DFT results

low-cristobalite SiO<sub>2</sub>(101) with 4.9 F per nm², ligand transfer F* + CH3OH → OCH3* + HF, which hands OCH3 to a top Si atom (originally bonded to 3 O and 1 F), surface unit cell of 1.63 nm²
functional: HSE06-D3(BJ)//r²SCAN+rVV10
remark: not checked against measurements
ΔE<sub>ads</sub> before reaction (negative if bound): -0.36 eV
E<sub>rxn</sub>, isolated reactants to isolated products: 0.22 eV
energy of the adsorbed products relative to the separated reactants, before desorption: -0.05 eV
desorption energy of the product molecule: 0.26 eV